{"formula": "gas-phase reaction Hf(N(CH3)2)3Cp + SiH3NHSiH3 → Hf(N(SiH3)2)(N(CH3)2)3 + CpH", "case": "second reactant: a molecular model of an imide bridge; surface modeled: silicon nitride", "xc": "PBE0-D3(BJ)//ωB97X-D3(BJ)", "remark": "not checked against measurements", "reaction enthalpy at 298 K [kJ/mol]": 45.5}
{"formula": "gas-phase reaction Hf(N(CH3)2)3Cp + Si(NH2)4 → Hf(NHSi(NH2)3)(N(CH3)2)2Cp + HN(CH3)2", "case": "second reactant: a molecular model of an amino group; surface modeled: silicon nitride", "xc": "PBE0-D3(BJ)//ωB97X-D3(BJ)", "remark": "not checked against measurements; the new group bends back onto the metal, which a surface may not allow", "reaction enthalpy at 298 K [kJ/mol]": -19.9}
{"formula": "bimolecular gas-phase exchange RhH(CO)4 + AlCl3 → RhCl(CO)4 + AlHCl2", "xc": "ωB97M-V//ωB97X-D3(BJ)", "remark": "not checked against measurements", "reaction enthalpy at 298 K [kJ/mol]": 138.1, "Gibbs energy of reaction at 100 °C and 1 bar [kJ/mol]": 134.1, "Gibbs energy of reaction at 200 °C and 1 bar [kJ/mol]": 133.1, "Gibbs energy of reaction at 300 °C and 1 bar [kJ/mol]": 132.2, "Gibbs energy of reaction at 400 °C and 1 bar [kJ/mol]": 131.2}
{"formula": "the gas-phase protolysis Cu(Me-amd) + CH3OH → Cu(CH3O) + HMe-amd", "case": "HMe-amd: N,N'-dimethylacetamidine, Me-amd: N,N'-dimethylacetamidinate", "xc": "CCSD(T)//ωB97X-D3(BJ)", "remark": "the same calculation in ωB97M-V missed its lab check on transition metals' reaction enthalpies", "reaction enthalpy at 298 K [kJ/mol]": 65.7}
{"formula": "gas-phase reaction WOI → WI + O", "xc": "RPBE//PBE0-D3(BJ)", "remark": "not checked against measurements", "reaction enthalpy at 298 K [kJ/mol]": 728.7}
{"formula": "gas-phase reaction YH3 + H2O → YH2(OH) + H2", "xc": "ωB97M(2)//PBE0-D3(BJ)", "remark": "not checked against measurements", "reaction enthalpy at 298 K [kJ/mol]": -192.4}
{"formula": "the gas-phase reaction ZnCp2 + H2O → ZnCp(OH) + CpH", "xc": "ωB97M(2)//PBE0-D3(BJ)", "remark": "not checked against measurements", "reaction enthalpy at 298 K [kJ/mol]": 13.5}
{"formula": "gas-phase reaction TiCp2Cl2 + H2 → TiCp2HCl + HCl", "xc": "ωB97M-V//PBE0-D3(BJ)", "remark": "not checked against measurements", "reaction enthalpy at 298 K [kJ/mol]": 95.9, "Gibbs energy of reaction at 298 K and 1 bar [kJ/mol]": 86, "Gibbs energy of reaction at 500 K and 1 bar [kJ/mol]": 79, "Gibbs energy of reaction at 700 K and 1 bar [kJ/mol]": 74}
{"formula": "the gas-phase reaction SiBr3Cl → SiBr3 + Cl", "xc": "ωB97M(2)//PBE0-D3(BJ)", "remark": "not checked against measurements", "reaction enthalpy at 298 K [kJ/mol]": 441.2}
{"formula": "the gas-phase reaction Hf(OEt)4 → HfH(OEt)3 + MeCHO", "xc": "CCSD(T)//PBE0-D3(BJ)", "remark": "not checked against measurements", "reaction enthalpy at 298 K [kJ/mol]": 231.0}
{"formula": "gas-phase reaction Al(N(CH3)2)2(EtCp) → Al(cyclo[C(CH2)CHCHCHCH])(N(CH3)2)2 + CH3", "xc": "r2SCAN-D4//PBE0-D3(BJ)", "remark": "not checked against measurements", "reaction enthalpy at 298 K [kJ/mol]": 280.2}
{"formula": "bimolecular gas-phase exchange YCl3 + Si2H6 → YHCl2 + SiH3SiH2Cl", "xc": "r2SCAN-D4//ωB97X-D3(BJ)", "remark": "not checked against measurements", "reaction enthalpy at 298 K [kJ/mol]": 151.6}
{"formula": "the gas-phase reaction AlH2(NHtBu) → AlH + tBuNH2", "xc": "ωB97M-V//PBE0-D3(BJ)", "remark": "not checked against measurements", "reaction enthalpy at 298 K [kJ/mol]": 207.4, "Gibbs energy of reaction at 298 K and 1 bar [kJ/mol]": 165, "Gibbs energy of reaction at 500 K and 1 bar [kJ/mol]": 136, "Gibbs energy of reaction at 700 K and 1 bar [kJ/mol]": 107}
{"formula": "gas-phase reaction RuH2(PF3)4 → Ru(PF3)4 + H2", "xc": "rev-vdW-DF2//PBE0-D3(BJ)", "remark": "not checked against measurements", "reaction enthalpy at 298 K [kJ/mol]": 135.5}
{"formula": "bimolecular gas-phase exchange Rh(CH2CHCH2)(CO)2 + SiH2Cl2 → RhCl(CO)2 + SiH2ClCH2CHCH2", "xc": "PBE0-D3(BJ)//ωB97X-D3(BJ)", "remark": "not checked against measurements", "reaction enthalpy at 298 K [kJ/mol]": 112.7}
{"formula": "gas-phase reaction Al(N(CH3)2)2Br → AlH(N(CH3)2)Br + CH3NCH2", "xc": "r2SCAN+rVV10//PBE0-D3(BJ)", "remark": "not checked against measurements", "reaction enthalpy at 298 K [kJ/mol]": 172.1}
{"formula": "the gas-phase reaction SiH3(vinyl) → SiH2 + C2H4", "xc": "ωB97M-V//PBE0-D3(BJ)", "remark": "not checked against measurements", "reaction enthalpy at 298 K [kJ/mol]": 224.1, "Gibbs energy of reaction at 298 K and 1 bar [kJ/mol]": 182, "Gibbs energy of reaction at 500 K and 1 bar [kJ/mol]": 154, "Gibbs energy of reaction at 700 K and 1 bar [kJ/mol]": 126}
{"formula": "gas-phase reaction BHBr2 → BBr + HBr", "xc": "CCSD(T)//PBE0-D3(BJ)", "remark": "not checked against measurements", "reaction enthalpy at 298 K [kJ/mol]": 328.1}
{"formula": "gas-phase reaction GeI4 + NH3 → GeI3(NH2) + HI", "xc": "ωB97M-V//PBE0-D3(BJ)", "remark": "not checked against measurements", "reaction enthalpy at 298 K [kJ/mol]": 59.4, "Gibbs energy of reaction at 298 K and 1 bar [kJ/mol]": 52, "Gibbs energy of reaction at 500 K and 1 bar [kJ/mol]": 45, "Gibbs energy of reaction at 700 K and 1 bar [kJ/mol]": 37}
{"formula": "WOCl4 + HI → WOCl3I + HCl (gas-phase protonolysis)", "xc": "ωB97M-V//ωB97X-D3(BJ)", "remark": "this method missed its lab check on transition metals' reaction enthalpies", "reaction enthalpy at 298 K [kJ/mol]": 12.1, "Gibbs energy of reaction at 100 °C and 1 bar [kJ/mol]": 8.3, "Gibbs energy of reaction at 200 °C and 1 bar [kJ/mol]": 7.5, "Gibbs energy of reaction at 300 °C and 1 bar [kJ/mol]": 6.6, "Gibbs energy of reaction at 400 °C and 1 bar [kJ/mol]": 5.8}
{"formula": "gas-phase reaction In(OiPr)3 → InH(OiPr)2 + Me2CO", "xc": "PBE0-D3(BJ)", "remark": "not checked against measurements", "reaction enthalpy at 298 K [kJ/mol]": 72.5, "reaction entropy at 298 K and 1 bar [J/(mol K)]": 209}
{"formula": "the gas-phase reaction AgEt → AgH + C2H4", "xc": "r2SCAN-D4//PBE0-D3(BJ)", "remark": "not checked against measurements", "reaction enthalpy at 298 K [kJ/mol]": 96.5}
{"formula": "gas-phase reaction RuO4 + Si(OH)(OSiH3)3 → RuO3(OSi(OSiH3)3)(OH)", "case": "second reactant: a molecular model of a lone silanol; surface modeled: silica", "xc": "PW6B95-D3(BJ)//ωB97X-D3(BJ)", "remark": "not checked against measurements; a species has a lower, rearranged form", "reaction enthalpy at 298 K [kJ/mol]": 87.4}
{"formula": "gas-phase reaction Zr(NEtMe)4 + HF → ZrF(NEtMe)3 + HNEtMe", "xc": "ωB97M(2)//PBE0-D3(BJ)", "remark": "not checked against measurements", "reaction enthalpy at 298 K [kJ/mol]": -127.6}
{"formula": "oxidative addition PtCl2(CO)2(g) + CH4(g) → PtH(CH3)Cl2(CO)2(g)", "xc": "r2SCAN-D4//ωB97X-D3(BJ)", "remark": "the same calculation in ωB97M-V missed its lab check on transition metals' reaction enthalpies", "reaction enthalpy at 298 K [kJ/mol]": 151.9}
{"formula": "gas-phase reaction Zn(C2H5)F → ZnF + C2H5", "xc": "r2SCAN+rVV10//PBE0-D3(BJ)", "remark": "not checked against measurements", "reaction enthalpy at 298 K [kJ/mol]": 274.8}
{"formula": "the gas-phase reaction cyclo[C(CH2CH3)(SiH3)CHCHCHCH] → cyclo[C(SiH3)CHCHCHCH] + C2H5", "xc": "rev-vdW-DF2//PBE0-D3(BJ)", "reaction enthalpy at 298 K [kJ/mol]": 289.5}
{"formula": "gas-phase reaction NbBr4 → NbBr3 + Br", "xc": "RPBE//PBE0-D3(BJ)", "remark": "not checked against measurements", "reaction enthalpy at 298 K [kJ/mol]": 325.1}
{"formula": "gas-phase reaction AlH2I → AlI + H2", "xc": "r2SCAN+rVV10//PBE0-D3(BJ)", "remark": "not checked against measurements", "reaction enthalpy at 298 K [kJ/mol]": 79.1}
{"formula": "gas-phase ligand exchange Al(CH3CH(CH3)O)(CH3)2 + Si2H6 → AlH(CH3CH(CH3)O)(CH3) + CH3SiH2SiH3", "xc": "PBE0-D3(BJ)//ωB97X-D3(BJ)", "remark": "not checked against measurements", "reaction enthalpy at 298 K [kJ/mol]": 4.6}
{"formula": "gas-phase reaction between TaF5 and SiH3 yielding TaF4 and SiH3F by abstraction", "xc": "r2SCAN-D4//ωB97X-D3(BJ)", "remark": "the same calculation in ωB97M-V missed its lab check on transition metals' reaction enthalpies; strong spin-orbit coupling is left out", "reaction enthalpy at 298 K [kJ/mol]": -26.1}
{"formula": "RhCl3 + HI → RhCl2I + HCl (gas-phase protonolysis)", "xc": "PBE0-D3(BJ)//ωB97X-D3(BJ)", "remark": "the same calculation in ωB97M-V missed its lab check on transition metals' reaction enthalpies; a ground state's spin is unsure", "reaction enthalpy at 298 K [kJ/mol]": -72.9}